According to DFT (PBEsol), the (010) monoclinic Cd2Zn3S5 surface (Cm, no. 8) (t_film = 5.8 Å) has a surface energy of 0.5 J/m^2.
At the WC level, the (010) orthorhombic Rh2B surface (Pnma, no. 62) (t_film = 5.7 Å) (remark: doubtful: it includes the strain energy of another functional's geometry) shows a surface energy of 2.2 J/m^2.